Computed values

According to LC-ωPBE-D3(BJ)/SMD//B3LYP-D4, the aqueous reaction in which the HO$_{2}$⁻ anion oxidizes the silicon–tin bond of the SiGeSn model cluster SiF$_{3}$-SnH$_{3}$ (3 more waters included explicitly, 1 mol dm⁻³ etchant, oxidation proceeds stepwise) (remark: this method missed its lab check; the change with temperature is unreliable) has a decadic logarithm of the Eyring–Polanyi rate per bond in s⁻¹ at 80 °C with etchant at 1 mol dm⁻³ of 4.0. According to ωB97M-V/C-PCM//B3LYP-D4, the aqueous cleavage of the Ge-Ge bond of Ge(OH)3-GeH3 (a cluster model of germanium) by HF2⁻ (3 further explicit waters, etchant at 1 mol/L, associative path) (remark: this method missed its lab check; the change with temperature is unreliable; ωB97M-V's barriers for Ge and SiGe are far above those from measured etch rates) has a decadic logarithm of the Eyring–Polanyi rate per bond in s⁻¹ at 80 °C with etchant at 1 mol dm⁻³ of -7.0.